Simulation summary

Formula  Symmetry  Theory  Shear elastic modulus [GPa]  Young's modulus E [GPa]  Poisson's ratio (μ)  ρ [g/cm3]  Modulus of hydrostatic compression [GPa]  Universal elastic anisotropy (AU)  observed
Ca2LaBiN  P4/mmm, No. 123  r²SCAN+rVV10  43.2  106  0.23  6.02  65.8  0.19  -
BaCaB12  Fm-3m, No. 225  DFT (r2SCAN)  120  285  0.19  3.43  153  1.0  -
CsNaC2  Pbcm, No. 57  DFT (r2SCAN)  8.9  23.7  0.33  3.19  22.9  0.78  -
Ti2Ni2Ag  P4/mbm, No. 127  DFT (r2SCAN)  61.3  163  0.33  7.56  155  0.17  -
V2WMo  F-43m, No. 216  DFT (r2SCAN)  63.9  176  0.38  10.9  245  0.91  -
Ca2RuIrSi2  P-4m2, No. 115  DFT (r2SCAN)  56.3  137  0.22  6.00  72.2  1.3  -
Cu2Mn3TiS8  R-3m, No. 166  DFT (r2SCAN)  33.7  89.7  0.33  4.03  87.6  0.71  -
FeCoGa2  P4/mmm, No. 123  DFT (r2SCAN)  46.7  128  0.37  8.75  160  23  -
Ta3Cr8Ga  P3m1, No. 156  DFT (r2SCAN)  90.9  242  0.33  10.6  244  0.11  -
ScMgZr2O  P4/mmm, No. 123  DFT (r2SCAN)  49.9  130  0.31  4.93  112  0.65  -
Cr2Ni5Rh2  C2/m, No. 12  DFT (r2SCAN)  101  259  0.28  9.45  199  0.86  -
SrNb3S6  P63/mcm, No. 193  DFT (r2SCAN)  39.1  97.9  0.25  4.16  64.0  0.97  -
HfZrCu4Al2  P-6m2, No. 187  DFT (r2SCAN)  78.8  200  0.27  7.94  143  0.00  -
SrTeO3  P21/c, No. 14  DFT (r2SCAN)  28.2  70.7  0.25  5.09  46.4  1.2  SrTeO3 (phase not stated): density 4.82 g/cm³
YPS4  P21/c, No. 14  r²SCAN+rVV10  12.3  31.6  0.28  2.90  21.2  3.1  -
Mg2WMoN4  P-6m2, No. 187  DFT (r2SCAN)  208  498  0.19  8.26  271  0.09  -